## OsRuRh8 (P2/m), -3% biaxial strain in the (100) plane, other dimensions held
DFT (LDA) results
remark: doubtful: the average over energy may be far from the value at the Fermi level itself, and can even change the other way
density of states within about 0.2 eV of the Fermi level: 1.065 states/eV per atom

## intermetallic Co₂In₃Ni₂ (R3m)
DFT (r2SCAN) results
density of states within about 0.2 eV of the Fermi level: 0.707 states/eV per atom
spin polarisation near the Fermi level: -47.05 %
largest spin moment on one atom: 1.948 μB

## Co₃Ge₂S₂ (R-3m)
AM05 results
density of states within about 0.2 eV of the Fermi level: 0.686 states/eV per atom
spin polarisation near the Fermi level: 3.10 %
largest spin moment on one atom: 0.043 μB

## ruthenium germanide Ru₃Ge₄ (R-3m)
DFT (r2SCAN) results
remark: doubtful: the average over energy may be far from the value at the Fermi level itself, and can even change the other way
density of states within about 0.2 eV of the Fermi level: 0.483 states/eV per atom

## intermetallic CaInPb (P6₃/mmc), at 2 GPa
r²SCAN+SOC results
density of states within about 0.2 eV of the Fermi level: 0.399 states/eV per atom

## intermetallic Ta₅Nb₂ (I4/mmm), -1.5% biaxial strain in the (001) plane
rMS-RPBEl results
remark: doubtful: the k-mesh, or the interpolation on it, may be too coarse
density of states within about 0.2 eV of the Fermi level: 1.366 states/eV per atom

## intermetallic RuIrCu₂Al₂ (Fmm2)
r²SCAN+SOC results
density of states within about 0.2 eV of the Fermi level: 0.489 states/eV per atom

## PtB (I4/mmm)
DFT (PBEsol) results
density of states within about 0.2 eV of the Fermi level: 0.095 states/eV per atom

## monteponite (cadmium monoxide)
MS2 results
density of states within about 0.2 eV of the Fermi level: 0.230 states/eV per atom
mean Fermi velocity: 2.211 10⁵ m/s

## Sn (P6/mmm)
DFT (r2SCAN) results
density of states within about 0.2 eV of the Fermi level: 0.456 states/eV per atom
mean Fermi velocity: 15.02 10⁵ m/s

## intermetallic PdPt₃In₄ (Im-3m)
DFT (r2SCAN) results
density of states within about 0.2 eV of the Fermi level: 0.307 states/eV per atom

## hafnium iridium silicide Hf₂IrSi₂ (P4/mbm), +4.5% shear strain between [100] and [001]
DFT (r2SCAN) results
density of states within about 0.2 eV of the Fermi level: 0.379 states/eV per atom
energy relative to the unstrained cell: 13.58 meV/atom
shear stress: 5.919 GPa